{"formula": "Ba₂CuPtZn₆", "sg": "R3̄m, No. 166", "xc": "r²SCAN", "remark": "metallic, and in good metals electrons carry most of the heat", "Pugh's ratio B/G": 3.64, "longitudinal speed of sound [km/s]": 3.48, "transverse sound velocity [km/s]": 1.56, "vm [km/s]": 1.76, "Debye temperature θD [K]": 188, "theoretical minimum κL [W/m-K]": 0.47}
{"formula": "Ca₄MgN₆Si₂", "sg": "Fddd, No. 70", "xc": "r²SCAN", "Pugh's ratio B/G": 1.96, "longitudinal speed of sound [km/s]": 7.63, "transverse sound velocity [km/s]": 4.21, "vm [km/s]": 4.69, "Debye temperature θD [K]": 587, "theoretical minimum κL [W/m-K]": 1.6}
{"formula": "AuZn₃Zr₄", "sg": "Pmm2, No. 25", "xc": "r²SCAN", "remark": "metallic, and in good metals electrons carry most of the heat", "Pugh's ratio B/G": 2.61, "longitudinal speed of sound [km/s]": 4.66, "transverse sound velocity [km/s]": 2.35, "vm [km/s]": 2.63, "Debye temperature θD [K]": 293, "theoretical minimum κL [W/m-K]": 0.73}
{"formula": "Ca₂InO₆Sb", "sg": "P2₁/c, No. 14", "xc": "r²SCAN", "Pugh's ratio B/G": 1.98, "longitudinal speed of sound [km/s]": 6.93, "transverse sound velocity [km/s]": 3.81, "vm [km/s]": 4.24, "Debye temperature θD [K]": 545, "theoretical minimum κL [W/m-K]": 1.5}
{"formula": "Sr2CeS4", "sg": "Pbam", "xc": "r²SCAN+rVV10", "Pugh's ratio B/G": 2.06, "longitudinal speed of sound [km/s]": 4.74, "transverse sound velocity [km/s]": 2.57, "vm [km/s]": 2.87, "Debye temperature θD [K]": 286, "theoretical minimum κL [W/m-K]": 0.62}
{"formula": "CrN", "sg": "Pmmn, No. 59", "xc": "r²SCAN", "remark": "metallic, and in good metals electrons carry most of the heat", "Pugh's ratio B/G": 2.32, "longitudinal speed of sound [km/s]": 6.76, "transverse sound velocity [km/s]": 3.54, "vm [km/s]": 3.96, "Debye temperature θD [K]": 527, "theoretical minimum κL [W/m-K]": 1.5}
{"formula": "Co₇Ge₆Hf₄", "sg": "Im3̄m, No. 229", "xc": "r²SCAN", "remark": "metallic, and in good metals electrons carry most of the heat", "Pugh's ratio B/G": 1.58, "longitudinal speed of sound [km/s]": 5.43, "transverse sound velocity [km/s]": 3.18, "vm [km/s]": 3.53, "Debye temperature θD [K]": 436, "theoretical minimum κL [W/m-K]": 1.1}
{"formula": "ScZr₄", "sg": "Imma, No. 74", "xc": "r²SCAN", "remark": "metallic, and in good metals electrons carry most of the heat", "Pugh's ratio B/G": 1.89, "longitudinal speed of sound [km/s]": 5.01, "transverse sound velocity [km/s]": 2.79, "vm [km/s]": 3.11, "Debye temperature θD [K]": 323, "theoretical minimum κL [W/m-K]": 0.72}
{"formula": "CoIrGe4", "sg": "P4/mmm", "xc": "r²SCAN", "remark": "metallic, and in good metals electrons carry most of the heat", "Pugh's ratio B/G": 4.23, "longitudinal speed of sound [km/s]": 4.53, "transverse sound velocity [km/s]": 1.92, "vm [km/s]": 2.17, "Debye temperature θD [K]": 257, "theoretical minimum κL [W/m-K]": 0.74}
{"formula": "La2GeTe", "sg": "R-3m", "xc": "r²SCAN+rVV10", "remark": "metallic, and in good metals electrons carry most of the heat", "Pugh's ratio B/G": 1.69, "longitudinal speed of sound [km/s]": 4.09, "transverse sound velocity [km/s]": 2.35, "vm [km/s]": 2.62, "Debye temperature θD [K]": 244, "theoretical minimum κL [W/m-K]": 0.48}
{"formula": "AlCu₂MnSe₄", "sg": "I4̄, No. 82", "xc": "r²SCAN", "remark": "metallic, and in good metals electrons carry most of the heat", "Pugh's ratio B/G": 3.50, "longitudinal speed of sound [km/s]": 4.28, "transverse sound velocity [km/s]": 1.95, "vm [km/s]": 2.19, "Debye temperature θD [K]": 233, "theoretical minimum κL [W/m-K]": 0.58}
{"formula": "Rh₄Y₅Zn", "sg": "P4/mmm, No. 123", "xc": "r²SCAN", "remark": "metallic, and in good metals electrons carry most of the heat", "Pugh's ratio B/G": 2.67, "longitudinal speed of sound [km/s]": 4.51, "transverse sound velocity [km/s]": 2.26, "vm [km/s]": 2.53, "Debye temperature θD [K]": 276, "theoretical minimum κL [W/m-K]": 0.67}
{"formula": "Ti5Fe3", "sg": "P4/mmm", "xc": "r²SCAN", "remark": "metallic, and in good metals electrons carry most of the heat", "Pugh's ratio B/G": 1.93, "longitudinal speed of sound [km/s]": 6.63, "transverse sound velocity [km/s]": 3.67, "vm [km/s]": 4.09, "Debye temperature θD [K]": 509, "theoretical minimum κL [W/m-K]": 1.4}
{"formula": "Ca₄O₉Ta₂", "sg": "P3̄c1, No. 165", "xc": "r²SCAN", "Pugh's ratio B/G": 2.27, "longitudinal speed of sound [km/s]": 6.10, "transverse sound velocity [km/s]": 3.21, "vm [km/s]": 3.59, "Debye temperature θD [K]": 450, "theoretical minimum κL [W/m-K]": 1.2}
{"formula": "GeLa₄Rh₃", "sg": "Pmm2, No. 25", "xc": "r²SCAN", "remark": "metallic, and in good metals electrons carry most of the heat", "Pugh's ratio B/G": 5.31, "longitudinal speed of sound [km/s]": 3.43, "transverse sound velocity [km/s]": 1.33, "vm [km/s]": 1.51, "Debye temperature θD [K]": 155, "theoretical minimum κL [W/m-K]": 0.40}
{"formula": "Au12Ge", "sg": "Im-3", "xc": "r²SCAN", "remark": "metallic, and in good metals electrons carry most of the heat", "Pugh's ratio B/G": 8.61, "longitudinal speed of sound [km/s]": 3.03, "transverse sound velocity [km/s]": 0.96, "vm [km/s]": 1.10, "Debye temperature θD [K]": 125, "theoretical minimum κL [W/m-K]": 0.40}
{"formula": "O₈SrV₃", "sg": "C2/m, No. 12", "xc": "r²SCAN+U", "Pugh's ratio B/G": 1.68, "longitudinal speed of sound [km/s]": 5.48, "transverse sound velocity [km/s]": 3.16, "vm [km/s]": 3.51, "Debye temperature θD [K]": 432, "theoretical minimum κL [W/m-K]": 1.1}
{"formula": "Ni₃W", "sg": "Pmmn, No. 59", "xc": "r²SCAN", "remark": "metallic, and in good metals electrons carry most of the heat", "Pugh's ratio B/G": 2.57, "longitudinal speed of sound [km/s]": 5.66, "transverse sound velocity [km/s]": 2.87, "vm [km/s]": 3.21, "Debye temperature θD [K]": 423, "theoretical minimum κL [W/m-K]": 1.2}
{"formula": "SmAlO3", "sg": "Pnma", "xc": "r²SCAN", "Pugh's ratio B/G": 1.60, "longitudinal speed of sound [km/s]": 7.14, "transverse sound velocity [km/s]": 4.17, "vm [km/s]": 4.62, "Debye temperature θD [K]": 630, "theoretical minimum κL [W/m-K]": 1.8, "measured": "longitudinal speed of sound = 6.74 km/s (perovskite structure, polycrystal), transverse speed of sound = 4.14 km/s (perovskite, isotropic aggregate value)"}
{"formula": "Mg3Ga2Se6", "sg": "R3", "xc": "r²SCAN+rVV10", "Pugh's ratio B/G": 2.19, "longitudinal speed of sound [km/s]": 3.89, "transverse sound velocity [km/s]": 2.07, "vm [km/s]": 2.31, "Debye temperature θD [K]": 232, "theoretical minimum κL [W/m-K]": 0.51}
{"formula": "Cr₄GaNi₁₅", "sg": "P4/mmm, No. 123", "xc": "r²SCAN", "remark": "metallic, and in good metals electrons carry most of the heat", "Pugh's ratio B/G": 2.07, "longitudinal speed of sound [km/s]": 6.06, "transverse sound velocity [km/s]": 3.29, "vm [km/s]": 3.67, "Debye temperature θD [K]": 491, "theoretical minimum κL [W/m-K]": 1.4}
{"formula": "CuMnV4O12", "sg": "C2", "xc": "r²SCAN+U", "Pugh's ratio B/G": 2.13, "longitudinal speed of sound [km/s]": 5.42, "transverse sound velocity [km/s]": 2.91, "vm [km/s]": 3.25, "Debye temperature θD [K]": 407, "theoretical minimum κL [W/m-K]": 1.1}
{"formula": "Au₂Pd₉V", "sg": "P4/mmm, No. 123", "xc": "r²SCAN", "remark": "metallic, and in good metals electrons carry most of the heat", "Pugh's ratio B/G": 3.45, "longitudinal speed of sound [km/s]": 4.38, "transverse sound velocity [km/s]": 2.00, "vm [km/s]": 2.26, "Debye temperature θD [K]": 271, "theoretical minimum κL [W/m-K]": 0.76}
{"formula": "BCa₂Pd₆Zn", "sg": "R3̄m, No. 166", "xc": "r²SCAN", "remark": "metallic, and in good metals electrons carry most of the heat", "Pugh's ratio B/G": 2.66, "longitudinal speed of sound [km/s]": 4.63, "transverse sound velocity [km/s]": 2.32, "vm [km/s]": 2.60, "Debye temperature θD [K]": 297, "theoretical minimum κL [W/m-K]": 0.76}